Within GGA-PBEsol, the (110) surface plane of tantalum nickel silicide (TaNiSi) (F4̄3m, no. 216) (film 4.0 angstroms in thickness) is found to have a work function of 4.5 eV.
Within MACE-MPA-0 (machine-learned potential), a neutral vanadium-on-silicon antisite in vanadium cobalt silicide (VCoSi) (F4̄3m, no. 216) (24-atom supercell, referenced to the pure elements) is found to have a formation energy of 3.1 eV.
Within GGA-PBE, SrPbTiSnO₆ (R3m, no. 160) (remark: doubtful) is found to have a hole mass (harmonic mean over directions) of 1.353 m_e.
Within rev-vdW-DF2, the neutral tellurium self-interstitial in molybdenum tantalum telluride (MoTaTe₄) (P6̄m2, no. 187) (supercell size: 24 atoms) is found to have a largest shift of a host atom of 1.325 Å.
The (100) surface plane of beta-AgMgSb (film 4.5 angstroms in thickness) was studied in PBE+D3, where its electron affinity equals 3.6 eV.
The (100) surface of HfPtGe2 (Pmn21) (5.8 Å film) was studied in r2SCAN meta-GGA (remark: doubtful: it includes the strain energy of another functional's geometry), where its surface energy equals 1.5 J/m2.
Mg3ZnSe4 (Cm) was studied in GGA-PBEsol, where its volume equals 25 Å³/atom.
Within rSCAN, hafnium nickel silicide (HfNiSi) (F4̄3m, no. 216) is found to have a hole mass (harmonic mean over directions) of 0.632 m_e.
ordered In₀.₄Al₀.₆As₀.₈Sb₀.₂ (R3m, no. 160) was studied in GGA-PBEsol, where its lowest optical phonon at the zone centre (negative if imaginary) equals 32.51 cm⁻¹.
As measured, bulk ZnO (zinc blende, F-43m) has a band gap of 3.27 eV. Within DFT-LDA, the (110) surface plane of zincblende ZnO (film 4.9 angstroms in thickness) is found to have a theoretical smallest direct gap of 1.512 eV.
ordered CoSi₀.₇₅Ge₀.₂₅ (Im3̄m, no. 229) was studied in GGA-PBEsol, where its density of states within about 0.4 eV of the Fermi level equals 0.694 states/eV per atom, its spin polarisation near the Fermi level equals -32.91 %, its largest spin moment on one atom equals 0.533 μB and its energy of mixing from CoSi and CoGe in the Pm-3m structure equals 28.12 meV/atom.
Experiment gives Mg0.5Zn0.5O (alloy) a band gap of 4.5 eV (film, metastable solid solution). Within DFT-LDA, the (110) surface of MgZnO2 (P4/mmm) (8.5 Å film) is found to have a theoretical band gap of 1.3 eV.